With MS2, we obtain for zinc-blende CdSe (F4̄3m) a C33 of 62.6 GPa, a C44 of 21.7 GPa and a C66 of 21.7 GPa.

With HSE06+D3, we obtain for anti-NiAs-type CrH a C33 of 183 GPa, a C44 of 81.9 GPa and a C66 of 91.9 GPa.

Calculations on B1 LiH with PBE0 yield a C33 of 87.0 GPa, a C44 of 51.1 GPa and a C66 of 51.1 GPa. As measured, it has a C44 of 45.01 GPa (single crystal, 298 K, natural Li isotopes, adiabatic).

With r²SCAN+D4, we obtain for V₂GeC MAX phase a C33 of 312 GPa, a C44 of 170 GPa and a C66 of 86.1 GPa.

With revPBE+D3, we obtain for tetragonal Ni₃P a C33 of 316 GPa, a C44 of 75.4 GPa and a C66 of 97.1 GPa.

With DFT-r2SCAN, we obtain for fluorite-type SrCl₂ a C33 of 74.0 GPa, a C44 of 9.9 GPa and a C66 of 9.9 GPa. In the lab, it shows a C44 of 9.45 GPa (fluorite, single crystal, 300 K, ultrasonic).

Calculations on body-centered cubic Li with BLYP yield a C33 of 14.8 GPa, a C44 of 11.2 GPa and a C66 of 11.2 GPa. When it is measured, the C44 is 8.78 GPa (bcc, single crystal, 298 K).

With SCAN, we obtain for wolframite-type MnWO₄ a C33 of 281 GPa, a C44 of 65.3 GPa and a C66 of 36.5 GPa.

With AM05, we obtain for eitelite Na₂Mg(CO₃)₂ a C33 of 85.9 GPa, a C44 of 19.3 GPa and a C66 of 60.9 GPa.

Calculations on Rh (Fm-3m) with RPBE yield a C33 of 385 GPa, a C44 of 173 GPa and a C66 of 173 GPa. Experiment gives it a C44 of 184 GPa (single crystal).

Calculations on monticellite (CaMgSiO4) (Pnma) with revPBE yield a C33 of 198 GPa, a C44 of 52.4 GPa and a C66 of 46.2 GPa.

With revTPSS, we obtain for Be₄Si₂O₇(OH)₂ (Cmc2₁) a C33 of 214 GPa, a C44 of 88.2 GPa and a C66 of 60.9 GPa.

Calculations on NH₄Cl phase III with BLYP yield a C33 of 39.9 GPa, a C44 of 6.4 GPa and a C66 of 6.4 GPa.

Calculations on Ta2AlC MAX phase (P63/mmc) with B3LYP yield a C33 of 335 GPa, a C44 of 148 GPa and a C66 of 79.5 GPa.

Calculations on B1 CaSe with revPBE yield a C33 of 93.8 GPa, a C44 of 26.4 GPa and a C66 of 26.4 GPa.

Calculations on LaRu₄P₁₂ (Im3̄) with revTPSS yield a C33 of 308 GPa, a C44 of 103 GPa and a C66 of 103 GPa.